NaAlAsO4F (110) surface (C2/c) by r2SCAN meta-GGA → surface energy 0.99 J/m²
Mo3I8 (100) surface (P21/c) by r²SCAN+rVV10 → surface energy 0.13 J/m²
Hf3Zr9O4 (R32), (10-14) surface by r2SCAN meta-GGA → surface energy 2.06 J/m²
Nb3Ho2Si4 (30-2) surface (P21/c) by r2SCAN meta-GGA → surface energy 2.12 J/m²
Al2CoZr6 (11-21) surface (P-62m) by r2SCAN meta-GGA → surface energy 1.78 J/m²
GaMg2CuS4 (102) surface (I-42m) by r2SCAN meta-GGA → surface energy 0.64 J/m²
Zn2HgMgS4 (103) surface (I-42m) by r²SCAN+rVV10 → surface energy 0.74 J/m²
V2TaC2 (0001) surface (R-3m) by DFT-LDA → surface energy 2.53 J/m²
ScGe (001) surface (Cmcm) by r2SCAN meta-GGA → surface energy 1.26 J/m²
CuMg2Li2 (01-12) surface (R-3m) by r2SCAN meta-GGA → surface energy 0.76 J/m²
In3CuZr5 (10-11) surface (P-62m) by GGA-PBEsol → surface energy 1.74 J/m²
cuspidine-type Ga2Gd4O9 (011) surface by r2SCAN meta-GGA → surface energy 1.11 J/m²
IrNbTa2 (331) surface (Fm-3m) by r2SCAN meta-GGA → surface energy 2.95 J/m²
ZnTa8 (210) surface (I4/mmm) by r2SCAN meta-GGA → surface energy 2.59 J/m²
Nb2TaC2 (01-15) surface (R-3m) by r2SCAN meta-GGA → surface energy 2.12 J/m²
Al2Na7Sb5 (010) surface (P21/m) by r²SCAN+rVV10 → surface energy 0.51 J/m²
Zr2Ti2C3 (C2/m), (001) surface by r2SCAN meta-GGA → surface energy 2.15 J/m²
AlB2-type ScB2 (0001) surface (P6/mmm) by r2SCAN meta-GGA → surface energy 3.44 J/m²
Ga5Cu12Dy2 (01-11) surface (R-3m) by r2SCAN meta-GGA → surface energy 1.36 J/m²
FeGa2P3O12 (112) surface (C2) by r²SCAN+U → surface energy 0.77 J/m²
GaInMgO4 (10-11) surface (R3m) by r2SCAN meta-GGA → surface energy 1.19 J/m²
In2HgCu2S5 (001) surface (Cm) by r2SCAN meta-GGA → surface energy 0.46 J/m²
hcp Sc (20-21) surface (P63/mmc) by r2SCAN meta-GGA → surface energy 1.32 J/m²
Rh3NdSb2 (201) surface (C2/m) by r2SCAN meta-GGA → surface energy 1.40 J/m²
NaTiO5As (11-1) surface (P21/c) by r²SCAN+rVV10 (remark: perhaps lowered by a distortion) → surface energy 0.89 J/m²
Nb4CrSi3 (I4/mcm), (211) surface by r2SCAN meta-GGA → surface energy 2.45 J/m²
Ga2GeI8 (311) surface (C2/m) by r²SCAN+rVV10 → surface energy 0.14 J/m²
InPt2Dy (0001) surface (P63/mmc) by GGA-PBEsol → surface energy 1.43 J/m²
ScBe5 (P6/mmm), (10-10) surface by r2SCAN meta-GGA → surface energy 2.28 J/m²
Ga3MnMg2 (112) surface (Cmcm) by r2SCAN meta-GGA → surface energy 0.93 J/m²
V4Ni2O9 (0001) surface (P-3c1) by r²SCAN+rVV10 → surface energy 1.24 J/m²
ZrHfO4 (11-1) surface (P21/c) by r2SCAN meta-GGA → surface energy 1.29 J/m²